At the HSE06 hybrid DFT level, strontium metaniobate (P3̄1m, No. 162) ((0001) in-plane biaxial strain of -1.6%) (remark: doubtful: two programs disagree under PBEsol) shows a hole mass (harmonic mean over directions) of 1.328 m_e.
At the GLLB-SC level, Pb₂GaO₃Br (P4/nmm, No. 129) (P = 9 GPa) shows a hole mass (harmonic mean over directions) of 0.732 m_e.
At the HSE06+D3(BJ) level, C16H14IN3S2 (P1) (at 4.5 GPa) (remark: doubtful) shows a hole mass (harmonic mean over directions) of 6.173 m_e.
According to DFT (PBEsol), In₂Al₃P₅ (R3m, No. 160) has a hole mass (harmonic mean over directions) of 0.284 m_e.